Simulation summary

Pt3Ni5 (space group P4/mmm), (110) surface, 5.6 Å film by PBEsol → surface energy γ 2.47 J m-2
Ga₃Cu₂Ca (space group P6/mmm), platinum substitutional on copper, on 1 of 12 sublattice sites by PBEsol → density of states within about 0.4 eV of the Fermi energy 0.275 states/eV per atom
WNb₂TiC₂ (space group Pm), neutral tungsten vacancy (site 2 of 2), 24-atom supercell by HSEsol → density of states within about 0.4 eV of the Fermi energy 0.387 states/eV per atom
ordered Ta₀.₅Nb₀.₅W₀.₅Mo₀.₅ (110) surface (space group P4mm), film 11.3 angstroms in thickness by r²SCAN → mean NN distance 2.742 Å, slab thickness between the outermost nuclei 9.062 Å, smallest interatomic separation 2.716 Å
Zr₈C₃N₄O (space group R3̄m), silicon substitutional on carbon, on 1 of 6 sublattice sites by r²SCAN → substitution energy 3.74 eV
CoLiNa₂H₆ (space group Fm3̄m) by PBEsol → formation energy from the elements -0.31 eV atom⁻¹
Sn₂Ir₃Ti₂ (space group R3m) by PET-OMat-S (machine-learned potential) (remark: doubtful: the cell is unstable against strain in DFT) → Hill-averaged shear modulus GH 58.32 GPa, VRH-averaged elastic modulus E 157.2 GPa, stiffness matrix element C11 266.7 GPa, stiffness matrix element C12 152.6 GPa, stiffness matrix element C13 112.3 GPa, stiffness matrix element C33 265.6 GPa
Ni10HgAu (space group C2/m) by PBEsol+DMFT → largest lasting magnetic moment of any d shell in the paramagnetic regime 0.332 μ_B, maximum instantaneous local moment of a d shell 1.026 μ_B, effective mass enhancement 2.363
Pt₂La₃Si₄ (001) surface (space group C2/m), film 8.3 angstroms in thickness by PBEsol → work function 3.64 eV
Ni₃PtGeSi₃ (space group R3), arsenic substitutional on germanium, on 1 of 4 sublattice sites by r²SCAN → lattice parameter a 6.471 Å, c-axis length 8.282 Å, average distance from the impurity site to the 13 nearest atoms 2.725 Å, relative change in volume per atom 0.780 %
CsCNSe (space group Pnma), (100) surface, 8.1 Å film by HSE06 → E_vac − E_CBM 1.29 eV
Sn₂GaLa₆, (10-10) film, thickness ≈ 7 Å, indices referred to the ordered cell by LDA → density of states within about 0.2 eV of the Fermi energy 1.390 states/eV per atom
RhNb₄Ta₃ (space group P4/mmm) by r2SCAN+SOC → density of states within about 0.2 eV of the Fermi energy 0.934 states/eV per atom
Cd₂RaP₂ (space group P3̄m1) by BEEF-vdW → electron band mass 0.08 m₀
RbIO2F2 (space group Pca21) by PBEsol → calculated largest eigenvalue gap in the neighborhood of the Fermi level 4.009 eV, calculated energy of the lowest unoccupied state relative to the highest occupied state 4.009 eV
AlCo₂Ir (110) surface (space group P4/mmm), film 5.5 angstroms in thickness by LDA → net magnetization 0.36 μ_B/atom
BaGa2Se4 (space group Cccm), I substituting for Se (site 1 of 2), 1 in 16 by AM05 (remark: doubtful: it includes the strain energy of another functional's geometry) → substitution energy 1.42 eV
CdHg4ZnS6 (space group Cm), neutral Zn interstitial, 36-atom cell, from the pure elements by PBEsol → ΔEf 1.63 eV
PuTe (space group Fm-3m), Lu substituting for Pu, 1 in 16 by HISS → net spin magnetic moment per cell 79.73 μ_B, maximum site-projected spin moment 4.965 μ_B
MoWTa (110) surface (space group I4mm), film 13.5 angstroms in thickness by WC → density of states within about 0.2 eV of the Fermi energy 0.638 states/eV per atom
Co4CuAg5Al4 (space group P-1) by EAM (force field) → Hill-averaged shear modulus GH 42.28 GPa, VRH-averaged elastic modulus E 114.4 GPa, Γ-point frequency of the computational cell's topmost phonon branch 314.5 cm⁻¹, νH 0.353, speed of sound (longitudinal, polycrystalline) 4.973 km s⁻¹, polycrystalline transverse sound velocity 2.373 km s⁻¹
Cu₂CoSc₃ (010) surface (space group Cmmm), film 20.2 angstroms in thickness by LDA → net magnetization 0.00 μ_B/atom
PtSrSbAs (space group Amm2) by PBEsol → atomic volume 24.0 Å³ per atom
Mn6Co5Pt (space group Immm) by r²SCAN → formation energy from the elements -0.24 eV atom⁻¹